With ωB97X-D3(BJ), we obtain for gaseous RuS3⁻ (doublet, anion of: ruthenium trisulfide) a shortest distance from the central ruthenium atom to a ligand sulfur atom of 2.057 angstrom, a maximum Ru–S distance (central atom to ligand) of 2.079 angstrom, a smallest S–Ru–S bond angle of 116 ° and a widest angle at ruthenium between two Ru–S bonds of 122 °.